Computed values

C17H15ClO2S (P-1) was studied in r²SCAN+rVV10 shifted to the HSE06 gap, where its optical absorption edge at 1 μm⁻¹ (direct transitions only) equals 4.34 eV, its calculated absorption onset relative to the band gap equals 0.17 eV, its optical absorption edge at 10 μm⁻¹ (direct transitions only) equals 4.56 eV, its absorption coefficient at 589 nm from direct transitions equals 0.00 per μm and its maximum theoretical PV efficiency for a 0.5-micrometer-thick absorber (direct absorption only) equals 0.0 %.
Within r²SCAN shifted to the HSE06 gap, LaCuOS (P4/nmm) is found to have an optical absorption edge at 1 μm⁻¹ (direct transitions only) of 3.01 eV, a calculated absorption onset relative to the band gap of 0.12 eV, an optical absorption edge at 10 μm⁻¹ (direct transitions only) of 3.57 eV, an absorption coefficient at 589 nm from direct transitions of 0.00 per μm and a maximum theoretical PV efficiency for a 0.5-micrometer-thick absorber (direct absorption only) of 4.5 %.
C3H3O3N3 (C2/c) was studied in r²SCAN+rVV10 shifted to the HSE06 gap, where its optical absorption edge at 1 μm⁻¹ (direct transitions only) equals 6.66 eV, its calculated absorption onset relative to the band gap equals 0.11 eV, its optical absorption edge at 10 μm⁻¹ (direct transitions only) equals 6.92 eV, its absorption coefficient at 589 nm from direct transitions equals 0.00 per μm and its maximum theoretical PV efficiency for a 0.5-micrometer-thick absorber (direct absorption only) equals 0.0 %.
Fr2Mg3H8 (C2/m) was studied in r²SCAN shifted to the HSE06 gap, where its optical absorption edge at 1 μm⁻¹ (direct transitions only) equals 4.26 eV, its calculated absorption onset relative to the band gap equals 0.94 eV, its optical absorption edge at 10 μm⁻¹ (direct transitions only) equals 4.72 eV, its absorption coefficient at 589 nm from direct transitions equals 0.00 per μm and its maximum theoretical PV efficiency for a 0.5-micrometer-thick absorber (direct absorption only) equals 0.1 %.
BaNd2Mo4O16 (C2/c) was studied in r²SCAN shifted to the HSE06 gap (remark: 4f levels left out), where its optical absorption edge at 1 μm⁻¹ (direct transitions only) equals 4.96 eV, its calculated absorption onset relative to the band gap equals 0.11 eV, its optical absorption edge at 10 μm⁻¹ (direct transitions only) equals 5.16 eV, its absorption coefficient at 589 nm from direct transitions equals 0.00 per μm and its maximum theoretical PV efficiency for a 0.5-micrometer-thick absorber (direct absorption only) equals 0.0 %.
Within r²SCAN+U shifted to the HSE06 gap, LiMnCr2F8 (Cmm2) is found to have an optical absorption edge at 1 μm⁻¹ (direct transitions only) of 2.91 eV, a calculated absorption onset relative to the band gap of 0.04 eV, an optical absorption edge at 10 μm⁻¹ (direct transitions only) of 2.94 eV, an absorption coefficient at 589 nm from direct transitions of 0.00 per μm and a maximum theoretical PV efficiency for a 0.5-micrometer-thick absorber (direct absorption only) of 3.3 %.
Within r²SCAN+U shifted to the HSE06 gap, NiAsO3 (P1) is found to have an optical absorption edge at 1 μm⁻¹ (direct transitions only) of 4.37 eV, a calculated absorption onset relative to the band gap of 0.21 eV, an optical absorption edge at 10 μm⁻¹ (direct transitions only) of 4.44 eV, an absorption coefficient at 589 nm from direct transitions of 0.00 per μm and a maximum theoretical PV efficiency for a 0.5-micrometer-thick absorber (direct absorption only) of 0.0 %.
Within r²SCAN shifted to the HSE06 gap + SOC, NaBa2NpO6 (C2/m) is found to have an optical absorption edge at 1 μm⁻¹ (direct transitions only) of 2.84 eV, a calculated absorption onset relative to the band gap of 0.04 eV, an optical absorption edge at 10 μm⁻¹ (direct transitions only) of 4.79 eV, an absorption coefficient at 589 nm from direct transitions of 0.00 per μm and a maximum theoretical PV efficiency for a 0.5-micrometer-thick absorber (direct absorption only) of 4.9 %.
Within r²SCAN+rVV10 shifted to the HSE06 gap, C18H16N2S2 (P21/c) is found to have an optical absorption edge at 1 μm⁻¹ (direct transitions only) of 4.25 eV, a calculated absorption onset relative to the band gap of 0.06 eV, an optical absorption edge at 10 μm⁻¹ (direct transitions only) of 4.34 eV, an absorption coefficient at 589 nm from direct transitions of 0.00 per μm and a maximum theoretical PV efficiency for a 0.5-micrometer-thick absorber (direct absorption only) of 0.0 %.
RbBe2AlF8 (R-3m) was studied in r²SCAN shifted to the HSE06 gap, where its optical absorption edge at 1 μm⁻¹ (direct transitions only) equals 9.24 eV, its calculated absorption onset relative to the band gap equals 0.18 eV, its optical absorption edge at 10 μm⁻¹ (direct transitions only) equals 10.94 eV, its absorption coefficient at 589 nm from direct transitions equals 0.00 per μm and its maximum theoretical PV efficiency for a 0.5-micrometer-thick absorber (direct absorption only) equals 0.0 %.
Within r²SCAN shifted to the HSE06 gap, KNd2NbO6 (C2/m) (remark: 4f levels left out) is found to have an optical absorption edge at 1 μm⁻¹ (direct transitions only) of 5.50 eV, a calculated absorption onset relative to the band gap of 0.36 eV, an optical absorption edge at 10 μm⁻¹ (direct transitions only) of 5.69 eV, an absorption coefficient at 589 nm from direct transitions of 0.00 per μm and a maximum theoretical PV efficiency for a 0.5-micrometer-thick absorber (direct absorption only) of 0.0 %.
phenakite-type LiZnPO4 was studied in r²SCAN shifted to the HSE06 gap, where its optical absorption edge at 1 μm⁻¹ (direct transitions only) equals 6.91 eV, its calculated absorption onset relative to the band gap equals 0.65 eV, its optical absorption edge at 10 μm⁻¹ (direct transitions only) equals 7.65 eV, its absorption coefficient at 589 nm from direct transitions equals 0.00 per μm and its maximum theoretical PV efficiency for a 0.5-micrometer-thick absorber (direct absorption only) equals 0.0 %.
Within r²SCAN+U shifted to the HSE06 gap, Mn3W(PO4)6 (R3) is found to have an optical absorption edge at 1 μm⁻¹ (direct transitions only) of 3.23 eV, a calculated absorption onset relative to the band gap of 0.02 eV, an optical absorption edge at 10 μm⁻¹ (direct transitions only) of 3.32 eV, an absorption coefficient at 589 nm from direct transitions of 0.00 per μm and a maximum theoretical PV efficiency for a 0.5-micrometer-thick absorber (direct absorption only) of 2.6 %.
Na8OI3Br3 (R-3m) was studied in r²SCAN+rVV10 shifted to the HSE06 gap, where its optical absorption edge at 1 μm⁻¹ (direct transitions only) equals 4.05 eV, its calculated absorption onset relative to the band gap equals 0.14 eV, its optical absorption edge at 10 μm⁻¹ (direct transitions only) equals 5.50 eV, its absorption coefficient at 589 nm from direct transitions equals 0.00 per μm and its maximum theoretical PV efficiency for a 0.5-micrometer-thick absorber (direct absorption only) equals 0.0 %.
Within r²SCAN+rVV10 shifted to the HSE06 gap, Cs2Sn2O3 (Pnma) is found to have an optical absorption edge at 1 μm⁻¹ (direct transitions only) of 3.48 eV, a calculated absorption onset relative to the band gap of 0.07 eV, an optical absorption edge at 10 μm⁻¹ (direct transitions only) of 3.83 eV, an absorption coefficient at 589 nm from direct transitions of 0.00 per μm and a maximum theoretical PV efficiency for a 0.5-micrometer-thick absorber (direct absorption only) of 1.3 %.
Pb2TcF8 (C2/m) was studied in r²SCAN shifted to the HSE06 gap, where its optical absorption edge at 1 μm⁻¹ (direct transitions only) equals 4.49 eV, its calculated absorption onset relative to the band gap equals 0.29 eV, its optical absorption edge at 10 μm⁻¹ (direct transitions only) equals 5.98 eV, its absorption coefficient at 589 nm from direct transitions equals 0.00 per μm and its maximum theoretical PV efficiency for a 0.5-micrometer-thick absorber (direct absorption only) equals 0.0 %.
CsTl2BiBr6 (R3) was studied in r²SCAN+rVV10 shifted to the HSE06 gap, where its optical absorption edge at 1 μm⁻¹ (direct transitions only) equals 3.90 eV, its calculated absorption onset relative to the band gap equals 0.09 eV, its optical absorption edge at 10 μm⁻¹ (direct transitions only) equals 4.22 eV, its absorption coefficient at 589 nm from direct transitions equals 0.00 per μm and its maximum theoretical PV efficiency for a 0.5-micrometer-thick absorber (direct absorption only) equals 0.1 %.
C11H10Cl2CuIN2S2 (P-1) was studied in r²SCAN+rVV10 shifted to the HSE06 gap, where its optical absorption edge at 1 μm⁻¹ (direct transitions only) equals 2.86 eV, its calculated absorption onset relative to the band gap equals 0.00 eV, its optical absorption edge at 10 μm⁻¹ (direct transitions only) equals 3.34 eV, its absorption coefficient at 589 nm from direct transitions equals 0.00 per μm and its maximum theoretical PV efficiency for a 0.5-micrometer-thick absorber (direct absorption only) equals 6.0 %.
Y2MgNiO6 (R-3) was studied in r²SCAN+U shifted to the HSE06 gap, where its optical absorption edge at 1 μm⁻¹ (direct transitions only) equals 3.46 eV, its calculated absorption onset relative to the band gap equals 0.55 eV, its optical absorption edge at 10 μm⁻¹ (direct transitions only) equals 3.49 eV, its absorption coefficient at 589 nm from direct transitions equals 0.00 per μm and its maximum theoretical PV efficiency for a 0.5-micrometer-thick absorber (direct absorption only) equals 1.2 %.
Mg30ZnNiO32 (P4/mmm) was studied in r²SCAN+U shifted to the HSE06 gap, where its optical absorption edge at 1 μm⁻¹ (direct transitions only) equals 5.99 eV, its calculated absorption onset relative to the band gap equals 0.32 eV, its optical absorption edge at 10 μm⁻¹ (direct transitions only) equals 6.84 eV, its absorption coefficient at 589 nm from direct transitions equals 0.00 per μm and its maximum theoretical PV efficiency for a 0.5-micrometer-thick absorber (direct absorption only) equals 0.0 %.
C6H8Be2F6N4 (C2/c) was studied in r²SCAN+rVV10 shifted to the HSE06 gap, where its optical absorption edge at 1 μm⁻¹ (direct transitions only) equals 5.08 eV, its calculated absorption onset relative to the band gap equals 0.31 eV, its optical absorption edge at 10 μm⁻¹ (direct transitions only) equals 5.26 eV, its absorption coefficient at 589 nm from direct transitions equals 0.00 per μm and its maximum theoretical PV efficiency for a 0.5-micrometer-thick absorber (direct absorption only) equals 0.0 %.
C14H8Cl2O2 (P2/c) was studied in r²SCAN+rVV10 shifted to the HSE06 gap, where its optical absorption edge at 1 μm⁻¹ (direct transitions only) equals 3.66 eV, its calculated absorption onset relative to the band gap equals 0.13 eV, its optical absorption edge at 10 μm⁻¹ (direct transitions only) equals 4.08 eV, its absorption coefficient at 589 nm from direct transitions equals 0.00 per μm and its maximum theoretical PV efficiency for a 0.5-micrometer-thick absorber (direct absorption only) equals 0.6 %.
Sr4GaRuO8 (Cmmm) was studied in r²SCAN shifted to the HSE06 gap, where its optical absorption edge at 1 μm⁻¹ (direct transitions only) equals 2.91 eV, its calculated absorption onset relative to the band gap equals 0.24 eV, its optical absorption edge at 10 μm⁻¹ (direct transitions only) equals 3.07 eV, its absorption coefficient at 589 nm from direct transitions equals 0.00 per μm and its maximum theoretical PV efficiency for a 0.5-micrometer-thick absorber (direct absorption only) equals 5.4 %.
Within r²SCAN+rVV10 shifted to the HSE06 gap, CsNa5Se3 (Cmcm) is found to have an optical absorption edge at 1 μm⁻¹ (direct transitions only) of 2.96 eV, a calculated absorption onset relative to the band gap of 0.06 eV, an optical absorption edge at 10 μm⁻¹ (direct transitions only) of 3.94 eV, an absorption coefficient at 589 nm from direct transitions of 0.00 per μm and a maximum theoretical PV efficiency for a 0.5-micrometer-thick absorber (direct absorption only) of 5.0 %.
Within r²SCAN shifted to the HSE06 gap, NaSn(BF4)F2 (P1) is found to have an optical absorption edge at 1 μm⁻¹ (direct transitions only) of 6.28 eV, a calculated absorption onset relative to the band gap of 0.64 eV, an optical absorption edge at 10 μm⁻¹ (direct transitions only) of 6.34 eV, an absorption coefficient at 589 nm from direct transitions of 0.00 per μm and a maximum theoretical PV efficiency for a 0.5-micrometer-thick absorber (direct absorption only) of 0.0 %.
Within r²SCAN shifted to the HSE06 gap, PrTa3O9 (P21/m) (remark: 4f levels left out) is found to have an optical absorption edge at 1 μm⁻¹ (direct transitions only) of 4.97 eV, a calculated absorption onset relative to the band gap of 0.20 eV, an optical absorption edge at 10 μm⁻¹ (direct transitions only) of 5.13 eV, an absorption coefficient at 589 nm from direct transitions of 0.00 per μm and a maximum theoretical PV efficiency for a 0.5-micrometer-thick absorber (direct absorption only) of 0.0 %.
CaZr(PO4)2 (Pnma) was studied in r²SCAN shifted to the HSE06 gap, where its optical absorption edge at 1 μm⁻¹ (direct transitions only) equals 6.48 eV, its calculated absorption onset relative to the band gap equals 0.17 eV, its optical absorption edge at 10 μm⁻¹ (direct transitions only) equals 6.53 eV, its absorption coefficient at 589 nm from direct transitions equals 0.00 per μm and its maximum theoretical PV efficiency for a 0.5-micrometer-thick absorber (direct absorption only) equals 0.0 %.
Within r²SCAN+rVV10 shifted to the HSE06 gap, TlCu2BrCl2 (P21/m) is found to have an optical absorption edge at 1 μm⁻¹ (direct transitions only) of 3.68 eV, a calculated absorption onset relative to the band gap of 0.44 eV, an optical absorption edge at 10 μm⁻¹ (direct transitions only) of 4.09 eV, an absorption coefficient at 589 nm from direct transitions of 0.00 per μm and a maximum theoretical PV efficiency for a 0.5-micrometer-thick absorber (direct absorption only) of 0.9 %.
Sr3Ga2N4 (Pnna) was studied in r²SCAN shifted to the HSE06 gap, where its optical absorption edge at 1 μm⁻¹ (direct transitions only) equals 2.87 eV, its calculated absorption onset relative to the band gap equals 0.11 eV, its optical absorption edge at 10 μm⁻¹ (direct transitions only) equals 4.04 eV, its absorption coefficient at 589 nm from direct transitions equals 0.00 per μm and its maximum theoretical PV efficiency for a 0.5-micrometer-thick absorber (direct absorption only) equals 5.9 %.
KAgBaCl4 (P21/m) was studied in r²SCAN+rVV10 shifted to the HSE06 gap, where its optical absorption edge at 1 μm⁻¹ (direct transitions only) equals 4.99 eV, its calculated absorption onset relative to the band gap equals 0.34 eV, its optical absorption edge at 10 μm⁻¹ (direct transitions only) equals 6.10 eV, its absorption coefficient at 589 nm from direct transitions equals 0.00 per μm and its maximum theoretical PV efficiency for a 0.5-micrometer-thick absorber (direct absorption only) equals 0.0 %.
RbNaYF5 (C2/c) was studied in r²SCAN shifted to the HSE06 gap, where its optical absorption edge at 1 μm⁻¹ (direct transitions only) equals 8.56 eV, its calculated absorption onset relative to the band gap equals 0.15 eV, its optical absorption edge at 10 μm⁻¹ (direct transitions only) equals 9.47 eV, its absorption coefficient at 589 nm from direct transitions equals 0.00 per μm and its maximum theoretical PV efficiency for a 0.5-micrometer-thick absorber (direct absorption only) equals 0.0 %.
Na3Mg2H7 (I4/mmm) was studied in r²SCAN shifted to the HSE06 gap, where its optical absorption edge at 1 μm⁻¹ (direct transitions only) equals 4.52 eV, its calculated absorption onset relative to the band gap equals 0.31 eV, its optical absorption edge at 10 μm⁻¹ (direct transitions only) equals 5.69 eV, its absorption coefficient at 589 nm from direct transitions equals 0.00 per μm and its maximum theoretical PV efficiency for a 0.5-micrometer-thick absorber (direct absorption only) equals 0.0 %.